Task: estimate the PBE+D3(BJ) result for a neutral In-on-Se antisite in In4Te2SeS (space group P3m1) (32-atom cell).
Answer: mean outward shift of the defect site's first shell of neighbours 0.013 Å and largest shift of a host atom 0.168 Å

Task: estimate the DFT (PBE) result for the (101) tetragonal Mg₄SiGe surface (space group P4/mmm, No. 123) (10.9 Å thick).
Answer: electron affinity 2.87 eV

Q: What does r2SCAN meta-GGA give for a neutral Sr vacancy (8-fold site) in Sr2SnS4 (space group Ama2) (28-atom cell)?
A: The mean outward shift of the defect site's first shell of neighbours is 0.099 Å and the largest shift of a host atom is 0.488 Å.

Task: estimate the PET-OMAD-S+D3(BJ) (machine-learned potential) result for the (11-20) rhombohedral Al₅P₄As surface (space group R3m, No. 160) (3.9 Å thick).
Answer: surface energy 1.05 J/m²

Q: What does PBE+rVV10L give for B6N3SbP2 (space group P31m) (remark: doubtful: it includes the strain energy of another functional's geometry)?
A: The energy of mixing from B2NP and B2NSb in the P3m1 structure is 46.14 meV/atom.

Q: What does rev-vdW-DF2 give for a sheet of GeC (space group P63/mmc) (5 layers)?
A: The ionization energy is 5.12 eV.

Task: estimate the MACE-MPA-0 (machine-learned potential) result for CoNiSi4 (space group Pmmn).
Answer: volume 13.2 Å³ per atom

Task: estimate the DFT (PBE) result for the (100) tetragonal Ga₅P₃As₂ surface (space group I-4m2, No. 119) (4.0 Å thick).
Answer: electron affinity 3.55 eV

Task: estimate the PET-OMat-S (machine-learned potential) result for rhombohedral HfZrSe₄ (space group R-3m, No. 166).
Answer: volume 22.3 Å³ per atom

Q: What does BLYP give for monoclinic Al₄Hf₂C₅ (space group C2/m, No. 12)?
A: The density of states within about 0.4 eV of the Fermi level is 0.147 states/eV per atom.

Q: What does r2SCAN meta-GGA give for neutral H in an interstitial position (Hᵢ) in trigonal SnGe₃ (space group P3m1, No. 156) (supercell size: 36 atoms, chemical potential limit: Ge-rich)?
A: The formation energy is 1.21 eV.

Task: estimate the PET-OMAD-S (machine-learned potential) result for the (0001) Ni3Sn-type Ti₃In surface (4.7 Å thick).
Answer: surface energy 1.62 J/m²

Task: estimate the DFT (PBE) result for a S substitutional on N (SN) (site 3 of 5) in orthorhombic W₄MoN₅ (space group Amm2, No. 38) (dopant: S, 10%).
Answer: lattice constant a 2.874 Å, lattice constant b 2.886 Å, lattice constant c 27.04 Å, mean distance from the doped site to its 6 nearest neighbours 2.572 Å and change in volume per atom 8.377 %

Task: estimate the DFT (PBEsol) result for a Zn substitutional on Al (ZnAl) (next to 8 Al, 2 Nb and 2 Ta) in monoclinic TaNbAl₆ (space group C2/m, No. 12) (1 out of 18).
Answer: lattice constant a 9.367 Å, lattice constant b 3.826 Å, lattice constant c 7.651 Å, mean distance from the doped site to its 12 nearest neighbours 2.807 Å and change in volume per atom -0.130 %

Q: What does AM05 give for a neutral Ti-on-Si antisite (site 1 of 4) in HfTiSi4 (space group Amm2) (30-atom cell, from the pure elements) (remark: doubtful: it includes the strain energy of another functional's geometry)?
A: The formation energy is -0.05 eV.

Task: estimate the DFT (PBEsol) result for the (11-20) surface of hexagonal La2O2S (space group P-3m1) (8.0 Å film).
Answer: electron affinity 1.73 eV

Task: estimate the DFT (PBEsol) result for a neutral N vacancy (next to 6 In) in NbIn3N4 (space group Pm-3m) (32-atom cell).
Answer: density of states within about 0.4 eV of the Fermi level 0.184 states/eV per atom

Q: What does DFT-LDA give for a 2D slab of hexagonal SiC (carborundum) (space group P-6m2, No. 187) (1L)?
A: The calculated band gap is 2.52 eV.
Experimentally, bulk SiC (6H, P63mc) has a band gap of 3.0 eV (300 K).

Q: What does r2SCAN meta-GGA give for a 2D slab of TiBr₃ (titanium(III) bromide)?
A: The largest spin moment on one atom is 0.837 μB.

Task: estimate the DFT (PBE) result for the (111) L12 Fe₃Ge surface (6.2 Å thick).
Answer: largest spin moment on one atom 2.284 μB

Q: What does SevenNet-l3i5 (machine-learned potential) give for trigonal Ti₂VCN₂ (space group P3m1, No. 156)?
A: The shear modulus (Hill average) is 146.6 GPa, the Young's modulus (Hill average) is 379.3 GPa, the elastic constant C11 is 485.1 GPa, the elastic constant C12 is 196.8 GPa, the elastic constant C13 is 228.7 GPa and the elastic constant C33 is 475.4 GPa.

Q: What does DFT (PBE) give for a neutral Cd vacancy defect (VCd) in zinc blende cadmium monosulfide (space group F-43m, No. 216) (32-atom host supercell) (remark: doubtful: the moment doesn't fit the electron count, so bands are partly filled on this k-mesh)?
A: The net spin moment of the cell is 0.885 μB and the largest spin moment on one atom is 0.094 μB.

Q: What does DFT-LDA give for rhombohedral SnGeSeTe (space group R3m, No. 160)?
A: The bulk modulus is 46 GPa.

Task: estimate the DFT (PBE) result for orthorhombic MgZnO₂ (space group Cmmm, No. 65).
Answer: lattice constant a 7.868 Å, lattice constant b 7.890 Å, lattice constant c 3.299 Å, density 3.946 g/cm³, mean distance to the nearest neighbour 1.969 Å and shortest distance between two atoms 1.958 Å